Si-O bond breaking by H2O2(aq), without O-O scission, in SiO2 modeled as a Si(OH)3-OSi(OH)3 cluster, 3 additional explicit H₂O, etchant at 1 mol L⁻¹, associative reaction path by PBE0-D3(BJ)/SMD//B3LYP-D4 (remark: this method missed its lab check) -> Gibbs energy of the product complex relative to the separated reactants (25 °C) 39.1 kJ/mol